Crystal  Space group  Method  Remark  net magnetization [μB/atom]
3R-tantalum carbosulfide  -  optB86b-vdW  -  0.00
ordered CdSiAs0.5P1.5  C2  DFT-r2SCAN  -  0.00
Mg2GaPN4  Pmn2_1  r²SCAN+rVV10  -  0.00
La3Mg2Ga9  Immm  DFT-PBEsol  -  0.00
La2CoSn4  Amm2  DFT-r2SCAN  -  0.00
anti-Th3P4-type La4Sb3  -  r²SCAN+rVV10  -  0.00
La2SiO5  P21/c  DFT-HSE06  -  0.00
SrHfGeO5  C2/c  PBE0  -  0.00
ordered Sc2Te2.5S0.5  C2/m  r²SCAN+rVV10  -  0.00
ordered Mg0.75Zn0.25S  Pmn2_1  r²SCAN+rVV10  -  0.00
Fe9O10  P-1  r²SCAN+U  -  0.32
NdMnO3 (neodymium manganite)  Pnma  r²SCAN+U  4f moments left out  0.80
MgZr3Co8  R3m  DFT-r2SCAN  -  0.74
YNi4B  P6/mmm  DFT-r2SCAN  -  0.00
TaI4 (tantalum(IV) iodide)  C2/m  HSE06+D3  -  0.00
CaAu2S2  I41/amd  r²SCAN+rVV10  -  0.00